Calculated properties

| Formula | Space group | Case | Theory | Volume [Å³ per atom] |
|---|---|---|---|---|
| Pt2CuAl | P4/mmm | -1.5% uniaxial strain along [110] | LDA | 13 |